Computed values

Calculations on the reaction O-H* + MoOCl4 → O-MoOCl3* + HCl on amorphous SiO2 with 4.1×10¹⁴ OH/cm² (in-plane cell area 1.45 nm², pressure of the gas 10 Pa) with transition-state theory on rev-vdW-DF2//r2SCAN+rVV10 (remark: this method missed its lab check on sticking probabilities; one patch of a glass that a learned potential made; the slab has a lower form) yield a log10 of the net turnover frequency in s⁻¹ at 150 °C, neglecting competing reactions of 2.4, a log10 of the net turnover frequency in s⁻¹ at 250 °C, neglecting competing reactions of 1.9, a log10 of the net turnover frequency in s⁻¹ at 350 °C, neglecting competing reactions of 1.4 and a log10 of the net turnover frequency in s⁻¹ at 450 °C, neglecting competing reactions of 1.1.

With rev-vdW-DF2, we obtain for acac adsorbed on Mo(110) (acac: acetylacetonate) a shortest C-Mo distance (adsorbate C, surface Mo) of 2.22 Å, a shortest O-Mo distance (adsorbate O, surface Mo) of 2.09 Å, a longest C-C bond length in the adsorbate of 1.51 Å and a maximum C-O bond length within the adsorbate of 1.42 Å.